DFT results

the Ni-Rh-Ga compound NiRh4Ga3 [Pmmm] was studied in DFT (r2SCAN), where its volume equals 13.2 A^3/atom.
the Au-Zn-Al compound Au7Zn2Al [P3m1] was studied in DFT (r2SCAN), where its volume equals 17.8 A^3/atom.